electron-induced dipolar dissociation (DD) of an isolated V(SH) molecule into V⁺ and [SH]⁻ by ωB97M-V//ωB97X-D3(BJ) (remark: not checked against measurements) => thermodynamic threshold (T = 0 K) 7.49 eV
ion-pair production in the gas phase (e + Ru(C<sub>4</sub>H<sub>6</sub>)(CO)<sub>2</sub> → CO⁺ + Ru(C<sub>4</sub>H<sub>6</sub>)(CO)⁻ + e), ligand: butadiene by r2SCAN-D4//ωB97X-D3(BJ) (remark: not checked against measurements) => thermodynamic threshold (T = 0 K) 14.99 eV
electron-induced heterolytic cleavage MoHCl → MoCl⁺ + H⁻ in the gas phase by ωB97M-V//ωB97X-D3(BJ) (remark: not checked against measurements) => thermodynamic threshold (T = 0 K) 9.70 eV
dipolar dissociation (DD) channel e⁻ + HfCl(NH<sub>2</sub>) → [NH<sub>2</sub>]⁻ + [HfCl]⁺ + e⁻ (gas phase) by ωB97M-V//ωB97X-D3(BJ) (remark: not checked against measurements; the spin-orbit correction may lower a closed shell slightly too much; spin-contaminated) => thermodynamic threshold (T = 0 K) 10.86 eV
gas-phase ion-pair formation e⁻ + GeMe3(NHtBu) → GeMe3⁻ + NHtBu⁺ (rearranged) + e⁻ by ωB97M-V//ωB97X-D3(BJ) (remark: not checked against measurements) => thermodynamic threshold (T = 0 K) 7.22 eV
the gas-phase dissociative ionization e⁻ + SiMe2(OH)2 → SiMe2(OH) + OH⁺ + 2 e⁻ by r2SCAN-D4//ωB97X-D3(BJ) (remark: not checked against measurements) => thermodynamic threshold (T = 0 K) 18.50 eV
gas-phase dissociative ionization e⁻ + Hf(NMe2)3(OH) → Hf(NMe2)3 + OH⁺ + 2 e⁻ by B2GP-PLYP-D3(BJ)//ωB97X-D3(BJ) (remark: not checked against measurements) => thermodynamic threshold (T = 0 K) 18.75 eV
the gas-phase dissociative electron attachment e⁻ + Ir(hfac)(C2H4) → Ir(C2H4) + hfac⁻, hfac: hexafluoroacetylacetonato by B2GP-PLYP-D3(BJ)//ωB97X-D3(BJ) (remark: not checked against measurements) => thermodynamic threshold (T = 0 K) -0.05 eV
the gas-phase dissociative electron attachment e⁻ + CuCl(CO) → CuCl⁻ + CO by r2SCAN-D4//ωB97X-D3(BJ) (remark: not checked against measurements) => thermodynamic threshold (T = 0 K) 0.70 eV
gas-phase ion-pair formation e⁻ + GeMe3(OMe) → GeMe2(OMe)⁺ + CH3⁻ + e⁻ by PBE0-D3(BJ)//ωB97X-D3(BJ) (remark: not checked against measurements) => thermodynamic threshold (T = 0 K) 9.70 eV
dipolar dissociation (DD) channel e⁻ + WF<sub>3</sub>(NH<sub>2</sub>) → [NH<sub>2</sub>]⁻ + [WF<sub>3</sub>]⁺ + e⁻ (gas phase) by ωB97M-V//ωB97X-D3(BJ) (remark: not checked against measurements; a ground state's spin is unsure; spin-contaminated) => thermodynamic threshold (T = 0 K) 11.51 eV
the gas-phase dissociative electron attachment e⁻ + NbH → Nb + H⁻ by ωB97M-V//ωB97X-D3(BJ) (remark: not checked against measurements) => thermodynamic threshold (T = 0 K) 1.90 eV